Calculated properties

Compound, System, Theory, Remark, Result
gaseous SnF(NH2)3, name: triamidofluorotin, binary-encounter-Bethe (BEB) theory on G0W0 levels//ωB97X-D3(BJ), not checked against measurements, electron-impact total ionization cross section (TICS) at 12 eV 0.466 Å²; electron-impact total ionization cross section (TICS) at 15 eV 1.60 Å²; electron-impact total ionization cross section (TICS) at 20 eV 4.20 Å²; electron-impact total ionization cross section (TICS) at 30 eV 8.17 Å²; electron-impact total ionization cross section (TICS) at 50 eV 11.7 Å²; electron-impact total ionization cross section (TICS) at 70 eV 12.7 Å²
gaseous LaCl2(OSiMe3), name: dichloro(trimethylsiloxo)lanthanum, binary-encounter-Bethe (BEB) theory on Hartree-Fock orbitals with an ωB97M-V threshold, not checked against measurements, electron-impact total ionization cross section (TICS) at 12 eV 0.563 Å²; electron-impact total ionization cross section (TICS) at 15 eV 3.27 Å²; electron-impact total ionization cross section (TICS) at 20 eV 9.09 Å²; electron-impact total ionization cross section (TICS) at 30 eV 16.7 Å²; electron-impact total ionization cross section (TICS) at 50 eV 23.0 Å²; electron-impact total ionization cross section (TICS) at 70 eV 24.3 Å²
gaseous CH2=CF, name: 1-fluorovinyl radical, binary-encounter-Bethe (BEB) theory on Hartree-Fock orbitals with an ωB97M-V threshold, not checked against measurements; its ionization threshold is unsure, electron-impact total ionization cross section (TICS) at 12 eV 0.163 Å²; electron-impact total ionization cross section (TICS) at 15 eV 0.592 Å²
gaseous AlH2(NH2), name: amidodihydridoaluminium, binary-encounter-Bethe (BEB) theory on G0W0 levels//ωB97X-D3(BJ), not checked against measurements, electron-impact total ionization cross section (TICS) at 12 eV 0.302 Å²; electron-impact total ionization cross section (TICS) at 15 eV 1.28 Å²; electron-impact total ionization cross section (TICS) at 20 eV 3.00 Å²; electron-impact total ionization cross section (TICS) at 30 eV 5.15 Å²; electron-impact total ionization cross section (TICS) at 50 eV 6.61 Å²; electron-impact total ionization cross section (TICS) at 70 eV 6.76 Å²
gaseous HfCl2(OMe)2, name: dichlorodimethoxohafnium, binary-encounter-Bethe (BEB) theory on Hartree-Fock orbitals with an ωB97M-V threshold, not checked against measurements, electron-impact total ionization cross section (TICS) at 12 eV 0.125 Å²; electron-impact total ionization cross section (TICS) at 15 eV 1.76 Å²
gaseous RuOF3, name: trifluorooxoruthenium, binary-encounter-Bethe (BEB) theory on G0W0 levels//ωB97X-D3(BJ), not checked against measurements, electron-impact total ionization cross section (TICS) at 12 eV 0.0273 Å²; electron-impact total ionization cross section (TICS) at 15 eV 0.266 Å²; electron-impact total ionization cross section (TICS) at 20 eV 1.77 Å²; electron-impact total ionization cross section (TICS) at 30 eV 4.67 Å²; electron-impact total ionization cross section (TICS) at 50 eV 7.70 Å²; electron-impact total ionization cross section (TICS) at 70 eV 8.96 Å²
gaseous GaCl(OH)2, name: chlorodihydroxogallium, binary-encounter-Bethe (BEB) theory on Hartree-Fock orbitals with an ωB97M-V threshold, not checked against measurements, electron-impact total ionization cross section (TICS) at 12 eV 0.00454 Å²
gaseous BCl2(hfac), name: dichloro(hexafluoroacetylacetonato)borane, binary-encounter-Bethe (BEB) theory on Hartree-Fock orbitals with an ωB97M-V threshold, not checked against measurements, electron-impact total ionization cross section (TICS) at 12 eV 0.136 Å²; electron-impact total ionization cross section (TICS) at 15 eV 1.40 Å²; electron-impact total ionization cross section (TICS) at 20 eV 4.22 Å²; electron-impact total ionization cross section (TICS) at 30 eV 10.5 Å²; electron-impact total ionization cross section (TICS) at 50 eV 17.7 Å²; electron-impact total ionization cross section (TICS) at 70 eV 20.4 Å²
gaseous SiH2ClI, name: chloroiodosilane, binary-encounter-Bethe (BEB) theory on G0W0 levels//ωB97X-D3(BJ), not checked against measurements, electron-impact total ionization cross section (TICS) at 12 eV 0.687 Å²; electron-impact total ionization cross section (TICS) at 15 eV 2.64 Å²; electron-impact total ionization cross section (TICS) at 20 eV 5.94 Å²; electron-impact total ionization cross section (TICS) at 30 eV 10.0 Å²; electron-impact total ionization cross section (TICS) at 50 eV 12.5 Å²; electron-impact total ionization cross section (TICS) at 70 eV 12.6 Å²
gaseous RhCl4, name: rhodium tetrachloride, binary-encounter-Bethe (BEB) theory on G0W0 levels//ωB97X-D3(BJ), not checked against measurements, electron-impact total ionization cross section (TICS) at 12 eV 0.337 Å²; electron-impact total ionization cross section (TICS) at 15 eV 2.58 Å²; electron-impact total ionization cross section (TICS) at 20 eV 7.19 Å²; electron-impact total ionization cross section (TICS) at 30 eV 13.1 Å²; electron-impact total ionization cross section (TICS) at 50 eV 17.9 Å²; electron-impact total ionization cross section (TICS) at 70 eV 18.7 Å²